HSE06 gives the (001) surface of Ag5Sc6Sn (Immm) (14.4 Å thick layer) a work function of 3.72 eV.
r2SCAN predicts that the (100) surface of AuCu2Mg (I4/mmm) (5.8 Å thick layer) (remark: doubtful: the k-mesh, or the interpolation on it, may be too coarse) has a work function of 4.22 eV.
PBEsol gives the (11-20) surface of CoNi2Pd (P3m1) (6.4 Å thick layer) a work function of 4.68 eV.
vdW-DF-cx gives the (110) surface of half-Heusler AuBiCa (19.4 Å thick layer) a work function of 3.61 eV.
HSE06 predicts that the (110) surface of NbVMo2 (Fm-3m) (4.4 Å film) has a work function of 4.40 eV.
r2SCAN gives the (001) surface of Fe2Pd8Sb (C2/m) (11.8 Å thick layer) a work function of 4.43 eV.
BEEF-vdW predicts that the (101) surface of Co4PdSc5 (P4/mmm) (9.1 Å thick layer) has a work function of 3.73 eV.
r2SCAN predicts that a free-standing 2D crystal of Hf3Se6Te2V (Pm) (number of layers: 1) has a work function of 5.62 eV.